Calculated properties

## Ti3HgO in Pm-3m
PBEsol results
net magnetic moment: 0.00 μB/atom

## Ca13Ni2Zn4 in Immm
r2SCAN results
volume: 31.9 Å³/atom